Within r2SCAN+rVV10, In2Sn2Bi3 (Cmmm) is found to have a spectral reflectance R(λ) at 450 nm of 83 %, a spectral reflectance R(λ) at 550 nm of 85 %, a spectral reflectance R(λ) at 633 nm of 86 % and a spectral reflectance R(λ) at 650 nm of 86 %.
Within r2SCAN meta-GGA, Pt8CuGa2 (C2/m) is found to have a spectral reflectance R(λ) at 450 nm of 57 %, a spectral reflectance R(λ) at 550 nm of 64 %, a spectral reflectance R(λ) at 633 nm of 67 % and a spectral reflectance R(λ) at 650 nm of 67 %.
Within r2SCAN meta-GGA, Y2Au15In2 (R-3m) is found to have a spectral reflectance R(λ) at 450 nm of 50 %, a spectral reflectance R(λ) at 550 nm of 61 %, a spectral reflectance R(λ) at 633 nm of 68 % and a spectral reflectance R(λ) at 650 nm of 69 %.
Ti₆IrZn₅ (Cmmm, #65) was studied in r2SCAN meta-GGA, where its spectral reflectance R(λ) at 450 nm equals 50 %, its spectral reflectance R(λ) at 550 nm equals 55 %, its spectral reflectance R(λ) at 633 nm equals 58 % and its spectral reflectance R(λ) at 650 nm equals 59 %.
CoPdZn₂ (P4/mmm, #123) was studied in r2SCAN meta-GGA, where its spectral reflectance R(λ) at 450 nm equals 46 %, its spectral reflectance R(λ) at 550 nm equals 52 %, its spectral reflectance R(λ) at 633 nm equals 55 % and its spectral reflectance R(λ) at 650 nm equals 56 %.
Sc5Ni2RhIn2 (P4/mbm) was studied in r2SCAN meta-GGA, where its spectral reflectance R(λ) at 450 nm equals 49 %, its spectral reflectance R(λ) at 550 nm equals 49 %, its spectral reflectance R(λ) at 633 nm equals 51 % and its spectral reflectance R(λ) at 650 nm equals 52 %.
LiAu₅ (Cmmm, #65) was studied in r2SCAN meta-GGA, where its spectral reflectance R(λ) at 450 nm equals 46 %, its spectral reflectance R(λ) at 550 nm equals 67 %, its spectral reflectance R(λ) at 633 nm equals 80 % and its spectral reflectance R(λ) at 650 nm equals 81 %.
Ca₂Pt₃ZnGe₄ (P4̄m2, #115) was studied in r2SCAN meta-GGA, where its spectral reflectance R(λ) at 450 nm equals 43 %, its spectral reflectance R(λ) at 550 nm equals 53 %, its spectral reflectance R(λ) at 633 nm equals 60 % and its spectral reflectance R(λ) at 650 nm equals 60 %.